DFT results

## Mg$_2$MnWN$_4$ (I4/mmm)
DFT-r2SCAN results
crystal density: 7.22 g/cm^3
energy relative to competing phases: 200 meV/atom
E$_{coh}$ per atom: 4.99 eV/atom
DOS at the Fermi level: 0.13 per eV per atom

## ω-Ti
DFT-r2SCAN results
crystal density: 4.64 g/cm^3
E$_{coh}$ per atom: 4.69 eV/atom
DOS at the Fermi level: 0.717 per eV per atom
observed: Ti (α (hcp), P63/mmc): cohesive energy = 112.7 kcal/mol (heat of sublimation); Ti (α, hexagonal, P63/mmc): density = 4.5 g/cm³

## Ti$_2$NbO$_5$ (P$\bar{1}$)
r²SCAN+U results
crystal density: 4.72 g/cm^3
energy relative to competing phases: 82 meV/atom

## BaSnNbN$_3$ (P4/nmm)
DFT-r2SCAN results
crystal density: 6.25 g/cm^3
energy relative to competing phases: 57 meV/atom
E$_{coh}$ per atom: 5.18 eV/atom

## TiMo$_3$Sn$_2$ (Pmm2)
DFT-r2SCAN results
crystal density: 7.39 g/cm^3
energy relative to competing phases: 103 meV/atom
E$_{coh}$ per atom: 4.71 eV/atom
DOS at the Fermi level: 0.58 per eV per atom

## Si$_8$C$_7$ONH (P3m1)
DFT-r2SCAN results
crystal density: 3.01 g/cm^3
E$_{coh}$ per atom: 6.16 eV/atom

## Ba$_3$V$_2$O$_7$ (P2$_1$/c)
DFT-r2SCAN results
crystal density: 4.58 g/cm^3
energy relative to competing phases: 51 meV/atom
E$_{coh}$ per atom: 5.91 eV/atom

## MoCo3Ni3 (Imm2)
DFT-r2SCAN results
crystal density: 9.37 g/cm^3
energy relative to competing phases: 76 meV/atom
E$_{coh}$ per atom: 4.78 eV/atom
DOS at the Fermi level: 0.75 per eV per atom

## Hf5C2 (Cm)
DFT-r2SCAN results
crystal density: 12.72 g/cm^3
energy relative to competing phases: 10 meV/atom
DOS at the Fermi level: 0.38 per eV per atom

## MoSbO$_4$ (I4$_1$md)
r²SCAN+U results
crystal density: 6.50 g/cm^3
energy relative to competing phases: 2 meV/atom

## CaMnBeP2 (P21/c)
DFT-r2SCAN results
crystal density: 3.11 g/cm^3
energy relative to competing phases: 24 meV/atom
E$_{coh}$ per atom: 4.08 eV/atom

## Zr3WOs3Si2 (P-62m)
DFT-r2SCAN results
crystal density: 11.96 g/cm^3
E$_{coh}$ per atom: 7.17 eV/atom
DOS at the Fermi level: 0.448 per eV per atom

## La$_3$MoO$_6$ (P$\bar{1}$)
DFT-r2SCAN results
crystal density: 5.98 g/cm^3
energy relative to competing phases: 69 meV/atom

## Ba$_2$CuTaO$_6$ (Fm$\bar{3}$m)
r²SCAN+U results
crystal density: 7.78 g/cm^3
energy relative to competing phases: 52 meV/atom

## BaFe$_2$TiO$_6$ (R3m)
r²SCAN+U results
crystal density: 5.31 g/cm^3
energy relative to competing phases: 76 meV/atom

## CuPt3CrS5 (P1)
r²SCAN+rVV10 results
crystal density: 8.15 g/cm^3
energy relative to competing phases: 69 meV/atom
E$_{coh}$ per atom: 4.72 eV/atom